First-principles data

Within LAK with a full core hole on r2SCAN geometries, an O atom (neighbours Zn at 1.83 Å (which has 3 O), Zn at 1.94 Å (4 O), In at 2.03 Å (5 O)) in amorphous InGaZnO4 of low density (4.75 g/cm³) (defect-free, quenched sample 2, 1 eV broadening, energy scale calibrated to ZnO's measured peak) (remark: not checked against measurements; a learned potential made the glass) is found to have an absolute height of the 1st of 2 peaks in the oxygen K-edge absorption spectrum of 0.69 Mb and a X-ray absorption cross-section σ at the 2nd of 2 O K-edge peaks of 0.81 Mb.